Calculated properties

Compound; Case; Theory; Remark; Result
amorphous SiO2 with 4.1 OH per nm²; "reaction O-H* + MoCl5 → O-MoCl4* + HCl at a full inhibitor layer of butanoic acid (bound by nPrCOOH + OH* → C4H7O2* + H2O; 3.4 per nm²), less one molecule per cell,, 1.45 nm² cell, gas at 10 Pa"; transition-state theory on HSE06-D3(BJ)//r²SCAN+rVV10; "not checked against measurements; an unconfirmed saddle; one patch of a glass that a learned potential made; the separated products may be too high; the slab has a lower form; with estimated vibrations"; "log10 of the net rate per site in s⁻¹, ignoring competing reactions (250 °C) 1.1; log10 of the net rate per site in s⁻¹, ignoring competing reactions (400 °C) 0.7; log10 of the net rate per site in s⁻¹, ignoring competing reactions (550 °C) 0.5"
amorphous Al2O3 with 7.2 OH per 100 Å² of surface; "reaction [C2H5O]* + Mo(PhEt)2 → [C2H5O]Mo(PhEt)* + PhEt (Mo(PhEt)2 = bis(ethylbenzene)molybdenum) at a full inhibitor layer of ethanol (bound by EtOH + OH* → C2H5O* + H2O; 5.4 per nm²), less one molecule per cell,, 10 Pa gas pressure, 1.11 nm² cell"; transition-state theory on optB88-vdW//r²SCAN+rVV10; "not checked against measurements; crowded by its periodic images; from a constrained structure, not a true saddle; one patch of a glass that a learned potential made; the separated products may be too high; the slab has a lower form; the top may be a constrained point on the way into the layer; with estimated vibrations"; "log10 of the net rate per site in s⁻¹, ignoring competing reactions (150 °C) -24.5; log10 of the net rate per site in s⁻¹, ignoring competing reactions (250 °C) -20.2; log10 of the net rate per site in s⁻¹, ignoring competing reactions (350 °C) -17.3"
clean W(110) surface; "reaction Hf(NMe2)4 → C8H23HfN4* + H* (by C-H scission; Hf(NMe2)4 = tetrakis(dimethylamido)hafnium) at a full inhibitor layer of butanoic acid (bound by nPrCOOH → C4H7O* + O* + ½ H2; 4.0 per nm²), 10 Pa gas pressure, 1.48 nm² cell"; transition-state theory on r²SCAN+rVV10; "not checked against measurements; a product has no bond to the surface, and might desorb; an unconfirmed saddle; assumes that the H is carried off; with estimated vibrations"; "log10 of the net rate per site in s⁻¹, ignoring competing reactions (150 °C) -4.1; log10 of the net rate per site in s⁻¹, ignoring competing reactions (250 °C) -4.6; log10 of the net rate per site in s⁻¹, ignoring competing reactions (350 °C) -4.9"
clean TiN(100); "reaction [C6H6N]* + MoCl5 → Cl* + [C6H6N]MoCl4 at a full inhibitor layer of aniline (bound by aniline → C6H6N* + ½ H2; 4.5 per nm²), 10 Pa gas pressure, 1.78 nm² cell"; transition-state theory on r²SCAN+rVV10; "not checked against measurements; from a constrained structure, not a true saddle; in the adsorbed product the ligand only bridges to the surface; its electronic state is in doubt; other bonds change too; the adsorbed precursor is ionized, so this holds only at about one per cell; the top may be a constrained point on the way into the layer; with estimated vibrations"; "log10 of the net rate per site in s⁻¹, ignoring competing reactions (250 °C) -7.7; log10 of the net rate per site in s⁻¹, ignoring competing reactions (400 °C) -6.4; log10 of the net rate per site in s⁻¹, ignoring competing reactions (550 °C) -5.6"